First-principles data

When orthorhombic lead zirconate is calculated with r2SCAN meta-GGA, the enthalpy of formation is -2.71 eV atom⁻¹.
When Mg3HgBe4F16 in P-4 is calculated with r2SCAN meta-GGA, the incompressibility is 93 GPa.
When Ti2BeN in Cmcm, #63 is calculated with DFT (PBEsol), the incompressibility is 173 GPa.
We ran r2SCAN meta-GGA on K2BaAu4 in Pmma, #51 and found that its density ρ is 7.81 g/cm^3, its energy above the lowest-energy combination of other phases is 9 meV/atom, its E_coh per atom is 3.02 eV atom⁻¹ and its total DOS at the Fermi energy is 0.20 per eV per atom.
We ran r²SCANh on lutetium(III) telluride (Lu2Te3) in R-3m, #166 and found that its calculated electronic band gap is 1.88 eV.
When Co3Cu6Ag2Au2Al6 in I4/mmm is calculated with r2SCAN meta-GGA, the V/N is 13.1 A^3/atom.
When Sc4Zr5C8 in P-1, #2 is calculated with r2SCAN meta-GGA, the shear modulus G is 121 GPa and the tensile modulus is 289 GPa.
When Zr5Nb3N8 in Im-3m, #229 is calculated with r2SCAN meta-GGA, the incompressibility is 284 GPa.
We ran the study of a defect (r²SCAN, along one configuration coordinate) on Ni on Cu's site in NaLi5Cu4Be5Sn4SiS20 in I-4 and found that its full width at half-maximum (FWHM) of the defect-related PL band at room temperature is 0.30 eV and its defect electron-phonon coupling strength (Huang-Rhys S) is 7.0.
We ran the study of adsorption in HSE06 (starting from r²SCAN+rVV10's structures) on the (001) surface of AgCuReCl6 in P21 (slab: large) and found that its energy of adsorption of H2O from the Heyd–Scuseria–Ernzerhof (HSE06) functional is -0.36 eV.
We ran r2SCAN meta-GGA on Pt8Ga in I4/mmm, #139 and found that its shear modulus G is 65 GPa and its tensile modulus is 180 GPa.
We ran r2SCAN meta-GGA on v_O (q = 0) in CsBa6Zr7O21 in R-3, #148 (O-rich) and found that its defect formation energy is 0.25 eV.